Computed values

1. spinel iron indium sulfide, +3.6% uniaxial strain along [001]: PBEsol net spin moment 0.57 Bohr magnetons per atom
2. aluminum arsenide, at 4 GPa: HSE06@PBE calculated min. direct gap 3.004 eV [measured: AlAs (zincblende, F-43m) at ambient pressure: smallest direct gap 2.95 eV (300 K)]
3. zirconium nitride (P6₃/mmc, No. 194), -3% biaxial strain in the (0001) plane: LDA electronic density of states near the Fermi level (within about 0.2 eV) 0.287 states/eV per atom, energy difference ΔE with respect to the unstrained lattice 41.24 meV/atom, mean in-plane stress σ_∥ (positive = tensile) -19.57 GPa
4. Sn₂Ag₃Ta₃ (P4mm, No. 99): PET-OMat-S (machine-learned potential) Voigt–Reuss–Hill shear modulus 31.78 GPa, Young's modulus (Voigt–Reuss–Hill average) 87.13 GPa, elastic constant C11 143.1 GPa, elastic constant C12 117.8 GPa, elastic constant C13 90.14 GPa, elastic constant C33 136.1 GPa
5. AlTiBi₂O₆ (I4/m, No. 87), at 6 GPa: LDA calculated energy gap 0.00 eV
6. Al₂YScO₆ (R3, No. 146): PBE (remark: doubtful) hole conductivity effective mass (directional harmonic mean) 2.250 m0
7. Zn₄Cd₄S₇Se (P3m1, No. 156): r2SCAN+D3(BJ) formation energy -0.88 eV per atom
8. TiZrTa₂O₈ (Pmm2, No. 25): MACE-MPA-0 (machine-learned potential) lowest zone-center optical phonon frequency (negative if imaginary) -172.4 cm⁻¹
9. TiHf₂S₆, sheet, +1.5% biaxial strain in its plane: PBE electron affinity χ 5.83 eV
10. ilmenite sodium bismuthate (R-3, No. 148), +5.4% shear strain between [11-20] and [1-100]: HSE06@PBE calculated min. direct gap 2.615 eV
11. SnGeS₄, sheet: PBE electron affinity χ 5.58 eV
12. TaSiC2 (R3m): PET-OMat-S (machine-learned potential) K_0 193 GPa
13. Zn₂Hg₂SnS₅ (Imm2, No. 44): revTPSS V/N 23.5 A^3/atom
14. Al₄AsPN₂ (P-42m, No. 111): PBEsol elastic constant C33 153.8 GPa, elastic constant C44 77.44 GPa, VRH Poisson's ratio 0.324, empirically estimated Vickers hardness 7.151 GPa, longitudinal wave velocity of the polycrystalline aggregate 7.410 km s⁻¹, transverse elastic wave velocity in the polycrystal 3.783 km s⁻¹
15. AuPt₇ (Fm-3m, No. 225): EAM (force field) Voigt–Reuss–Hill shear modulus 52.41 GPa, Young's modulus (Voigt–Reuss–Hill average) 147.6 GPa, elastic constant C11 316.8 GPa, elastic constant C12 242.0 GPa, elastic constant C44 65.67 GPa
16. Ga3AsP2 (P3m1): PBEsol formation energy -0.37 eV per atom
17. Zn₂Cd₂S₃Se (P3m1, No. 156): PET-OMat-S (machine-learned potential) elastic constant C44 19.67 GPa, VRH Poisson's ratio 0.324, longitudinal wave velocity of the polycrystalline aggregate 4.334 km s⁻¹, transverse elastic wave velocity in the polycrystal 2.211 km s⁻¹, θ_D from elastic constants 255.6 K
18. Al3As2PO12 (C2), +1.6% uniaxial strain along [001], other dimensions held: PBE average nearest-neighbor distance 1.668 Å, shortest center-to-vertex distance in the O coordination polyhedron 1.538 Å, longest O–neighbour distance in the first coordination sphere 1.771 Å
19. Sr2Hg4CdIn (R-3m), -0.8% uniaxial strain along [1-100]: PBEsol cell length a 5.194 Å, c-axis lattice parameter 25.81 Å, density 9.900 g cm⁻³, average nearest-neighbor distance 3.168 Å, shortest center-to-vertex distance in the In coordination polyhedron 3.182 Å, longest In–neighbour distance in the first coordination sphere 3.699 Å
20. AlAuFeMn (F-43m, No. 216), on the lattice of MnFeNiAl: RPBE electronic density of states near the Fermi level (within about 0.2 eV) 0.405 states/eV per atom, average band velocity magnitude at E_F 4.655 10⁵ m/s, spin polarisation in the vicinity of the Fermi level 32.93 %, max. atomic spin moment m_s 2.999 μB
21. MoIn₂O₆ (P4₂/mnm, No. 136): PBE V/N 12.7 A^3/atom
22. TiGeC₂ (P6₃mc, No. 186), at 6 GPa: r2SCAN calculated min. direct gap 1.599 eV
23. β-gallium oxide: PBE+D3(BJ) calculated energy gap 2.01 eV [measured: band gap 4.66 eV]
24. ReMo₃S₈ (Pmm2, No. 25), -3% biaxial strain in the (010) plane: r2SCAN+D3(BJ) electronic density of states near the Fermi level (within about 0.4 eV) 0.213 states/eV per atom, energy difference ΔE with respect to the unstrained lattice 25.57 meV/atom, mean in-plane stress σ_∥ (positive = tensile) -7.960 GPa
25. W3MoO12 (Cm), at 10 GPa: r2SCAN V/N 13.3 A^3/atom
26. LaOBiS2 (P4/nmm), +0.75% uniaxial strain along [110]: PBE+D3(BJ) (remark: doubtful) hole conductivity effective mass (directional harmonic mean) 1.669 m0
27. In₂PSb (R3m, No. 160): PBE (remark: doubtful: differences from other cells or methods may come from unequal k-meshes, smearings or other settings; without LO-TO splitting) ω_max(Γ) 281 cm⁻¹
28. AlGa₂P₃ (Cmc2₁, No. 36), Cmc21 order with 56% unlike pairs: PBEsol formation energy -0.45 eV per atom
29. GaSc₅N₆ (P-3m1, No. 164): MACE-MPA-0 (machine-learned potential) V/N 11.2 A^3/atom
30. VBiO₂Se₂ (Cmmm, No. 65), on the lattice of BiTaO2Se2: PBE net spin moment 0.09 Bohr magnetons per atom
31. brookite (titanium dioxide): SevenNet-0 (machine-learned potential) (remark: without LO-TO splitting) ω_max(Γ) 799 cm⁻¹ [measured: TiO2 (rutile, P42/mnm): highest zone-centre phonon 826 cm⁻¹ (B2g, highest Raman-active mode)]
32. TaW2Mo2 (Cm): PET-MAD-S 1.6 (machine-learned potential) (remark: without LO-TO splitting) ω_max(Γ) 228 cm⁻¹